compound & space group & case & functional & result & measured \\
\hline
In2SbS & P4/mmm & - & PET-OMAD-S (machine-learned potential) & lowest optical-branch frequency at the BZ center (negative for an imaginary mode) -53.79 1/cm & - \\
V8Au & I4/mmm & -1% biaxial strain in the (001) plane & PET-OMat-S (machine-learned potential) & lowest optical-branch frequency at the BZ center (negative for an imaginary mode) 111.6 1/cm & - \\
ZnBiBr & Cmcm, no. 63 & - & r2SCAN+D3(BJ) & lowest optical-branch frequency at the BZ center (negative for an imaginary mode) 15.23 1/cm & - \\
MgZn5S6 & P3m1, no. 156 & - & GGA-PBEsol & lowest optical-branch frequency at the BZ center (negative for an imaginary mode) 37.07 1/cm; direction-averaged lattice contribution to the thermal conductivity at 300 K 21.16 W m-1 K-1; κL perpendicular to c at 300 K 24.29 W m-1 K-1; average lattice thermal conductivity of the isotopically pure crystal at 300 K 22.49 W m-1 K-1 & - \\
ordered In0.5Al0.5Cl3 & C2, no. 5 & -0.5% isotropic strain within the (001) plane & PET-MAD-S 1.6+D3(BJ) (machine-learned potential) & lowest optical-branch frequency at the BZ center (negative for an imaginary mode) 83.29 1/cm & - \\
Pd7Cu & Fm-3m, no. 225 & - & PET-OMat-S (machine-learned potential) & lowest optical-branch frequency at the BZ center (negative for an imaginary mode) 80.99 1/cm & - \\
rhombohedral KNbO3 & R3m & +0.8% biaxial strain in the (11-20) plane & r²SCAN & lowest optical-branch frequency at the BZ center (negative for an imaginary mode) 178.9 1/cm; direction-averaged lattice contribution to the thermal conductivity at 300 K 9.000 W m-1 K-1; κL perpendicular to c at 300 K 9.416 W m-1 K-1; phonon thermal conductivity along the c-axis at 300 K 8.169 W m-1 K-1; average lattice thermal conductivity of the isotopically pure crystal at 300 K 9.056 W m-1 K-1 & unstrained KNbO3 (orthorhombic, Amm2): thermal conductivity = 4 W/(m K) \\
Cu2HgPbS4 & I-42m, no. 121 & under biaxial strain of +2% in the (001) plane, other dimensions fixed & GGA-PBEsol & lowest optical-branch frequency at the BZ center (negative for an imaginary mode) 49.05 1/cm & - \\
Co2PdPt5 & I4/mmm & +2.4% uniaxial strain along [001], other dimensions held & MACE-MPA-0 (machine-learned potential) & lowest optical-branch frequency at the BZ center (negative for an imaginary mode) 43.53 1/cm & - \\
rubidium tetrabromopalladate & I4/mmm, no. 139 & - & r²SCAN & lowest optical-branch frequency at the BZ center (negative for an imaginary mode) 31.57 1/cm; direction-averaged optical dielectric constant 2.872; n_avg (long-wavelength limit, mean over directions) 1.695 & - \\
LSO & C2/c, no. 15 & - & GGA-PBEsol & lowest optical-branch frequency at the BZ center (negative for an imaginary mode) 80.39 1/cm & - \\
ordered In0.25Ga0.5Al0.25Sb & I-4, no. 82 & +3% [110] uniaxial strain & PET-MAD-S 1.6 (machine-learned potential) & lowest optical-branch frequency at the BZ center (negative for an imaginary mode) 53.54 1/cm & - \\